LaSO [Cmce] (-0.75% biaxial strain in the (001) plane) was studied in r²SCAN, where its calculated minimum direct energy gap equals 2.414 eV.

Ga2CS [P3m1] (+1.2% isotropic strain within the (10-10) plane) was studied in HSE06@PBE, where its calculated minimum direct energy gap equals 1.928 eV.

Within WC, Cs2AgScCl6 [P-3m1] is found to have a calculated minimum direct energy gap of 2.798 eV.

ordered Sn0.5GeSi1.5N4 [C2] (-1% isotropic strain within the (001) plane) was studied in HSE06@PBE, where its calculated minimum direct energy gap equals 3.934 eV.